Computed values

Compound  Case  Theory  Remark  Net Mo growth per cycle (100 °C) [atoms/nm²]  Net Mo growth per cycle (200 °C) [atoms/nm²]
thermal ALD Mo on Mo(110), pulse sequence MoOF4 → CH3CH2I → H2  doses: 10 Pa for 2 s then 100 Pa for 10 s then 100 Pa for 10 s, with 5 s purges  a mean-field microkinetic model on optB88-vdW//rev-vdW-DF2 (worse than guessing on published processes)  this model missed its lab check; saturation is unsure, as dense layers rebuild the surface; no growth of Mo; that may be false, as this functional puts deposition too far uphill  0.00  0.00